When an O atom (bonded to 3 In at 2.11 to 2.20 Å) in amorphous indium gallium zinc oxide with an atomic ratio of In:Ga:Zn = 5:1:6 (sample 6, generated by quenching, no defect introduced) is calculated with r2SCAN (remark: such values missed their lab check; a learned potential made the glass), the ¹⁷O NMR quadrupolar coupling parameter C_Q is 3.68 MHz and the quadrupole asymmetry parameter η is 0.34.
We ran ωB97M-V/SMD//B3LYP-D4 on the aqueous cleavage of the Si-O bond of SiF3-OSiH3 (a cluster model of SiO2) by HF2⁻ (4 further explicit waters, etchant at 1 mol/L, associative path) (remark: this method missed its lab check) and found that its Gibbs energy change ΔG for forming the prereaction complex from the separated reactants at 25 °C is 19.4 kJ mol⁻¹, its Gibbs free energy of the first transition state (Si-F bond formation and H transfer) relative to the separated reactants at 25 °C is 25.1 kJ mol⁻¹, its free energy of intermediate 1 (adduct) at 25 °C with respect to the separated reactants is -22.4 kJ mol⁻¹, its Gibbs free energy of TS2 (Si–F bond formation and 3 H transfers) relative to the separated reactants at 25 °C is -3.4 kJ mol⁻¹, its relative free energy at 25 °C of the adduct formed as the second intermediate, with the sum of the isolated reactants set to zero is -48.2 kJ mol⁻¹ and its free energy at 25 °C of the third activated complex (cleavage of the Si-O bond) with the separated reactants taken as zero is -22.4 kJ mol⁻¹.
When the reaction TiBr4(g) + 2 (CH3)3CNH2(g) → TiN(s) + CH3C(CH2)CH3(g) + CH3C(CH3)NH(g) + 4 HBr(g) + CH3(g) is calculated with r2SCAN+rVV10//rev-vdW-DF2 (remark: this method missed its lab check, putting depositions too far uphill), the E_elec(products) − E_elec(reactants) is 5.80 eV, the Gibbs reaction energy at 200 °C, all gases at 1 bar each is 2.27 eV, the Gibbs reaction energy at 300 °C, all gases at 1 bar each is 1.69 eV and the Gibbs reaction energy at 400 °C, all gases at 1 bar each is 1.11 eV.
When the reaction H* → H(g) (desorption of a radical) at a surface As atom on otherwise clean AlAs(001)-c(4×4)β (a neighbouring As bears nothing, the dimer is the middle one of its block, 1.28 nm² cell) is calculated with rev-vdW-DF2//r2SCAN+rVV10 (remark: not checked against measurements; includes a rearrangement of the surface; the surface rearranged as it relaxed), the desorption energy (E_des) is 1.74 eV.
We ran B3LYP-D4/C-PCM on the second intermediate in the aqueous cleavage of the Si-O bond of Si-OH at a corner of the cube Si8O12, whose other corners bear H (a cluster model of SiO2) by H3PO4 (3 further explicit waters, etchant at 1 mol/L, associative path; at this point: adduct) and found that its d(Si–O) for the bond to the leaving group is 1.958 Å.
When O interstitial in 1:3:2 (In:Ga:Zn) amorphous In-Ga-Zn oxide (site average) is calculated with DD-PBE0 + transition-state theory with r2SCAN prefactors (remark: a learned potential made the glass; not checked against measurements; it may sooner change its charge at some sites; a lower hop is often missed), the log₁₀(k/s⁻¹) for the lowest-barrier hop of the excess oxide ion, q = -2, 100 °C is 0.0, the log₁₀(k/s⁻¹) for the lowest-barrier hop of the excess oxide ion, q = -2, 250 °C is 3.7 and the log₁₀(k/s⁻¹) for the lowest-barrier hop of the excess oxide ion, q = -2, 400 °C is 5.8.
We ran transition-state theory on r2SCAN+rVV10 on the reaction H2O(g) → OH* + H* (dissociative adsorption; OH goes to the In atom and H to the P atom) at two bonded surface atoms (bare In and bare P) on clean InP(110) (1.47 nm² cell) (remark: this method missed its lab check on barriers) and found that its log10 of the barrier-crossing rate in s⁻¹ per vacant site from the gas phase at 400 °C and 1 Torr is -0.7, its log10 of the barrier-crossing rate in s⁻¹ per vacant site from the gas phase at 550 °C and 1 Torr is 0.0, its log10 of the barrier-crossing rate in s⁻¹ per vacant site from the gas phase at 700 °C and 1 Torr is 0.4, its log10 of the rate constant (s⁻¹) for reaction from the adsorbed state at 400 °C is 2.8, its log10 of the rate constant (s⁻¹) for reaction from the adsorbed state at 550 °C is 4.6 and its log10 of the rate constant (s⁻¹) for reaction from the adsorbed state at 700 °C is 5.9.
When the band of the free N-H stretch of weakly hydrogen-bonded NH2 bonded to Hf and Si (one mode per cell) at the reacting site after the step N-H* + HfCl4 → N-HfCl3* + HCl on NH2-terminated α-cristobalite SiO2(101) (4.9 NH2/nm²) (1.6 nm² per periodic cell) is calculated with rev-vdW-DF2 (remark: not checked against measurements; one of several forms of this termination; the product may have lower forms), the IIR per cell (E ⊥ surface) is 9.2 km/mol.